DFT results

1. CuBe4BTe6 in C222, No. 21: r2SCAN+rVV10 formation energy from the elements -0.25 eV/atom
2. Nb4Al4Si2C9 in P-3m1, No. 164: PBEsol formation energy from the elements -0.29 eV/atom
3. Ba3O2(O2) in P6_3mc, No. 186: r2SCAN formation energy from the elements -2.40 eV/atom
4. intermetallic Ta3Co16 in P6_3/m, No. 176: r2SCAN formation energy from the elements -0.02 eV/atom
5. intermetallic LaAl4 in Imma, No. 74: r2SCAN formation energy from the elements -0.34 eV/atom; vs observed: LaAl4 (β'): formation enthalpy = -176 kJ/mol
6. Sc5Te4Se4 in C2/m, No. 12: r2SCAN+rVV10 formation energy from the elements -1.58 eV/atom
7. copper sulfide Cu4S3 in P6_3/m, No. 176: r2SCAN formation energy from the elements -0.24 eV/atom
8. K2Pd3S4 in Fmmm: r2SCAN formation energy from the elements -0.84 eV/atom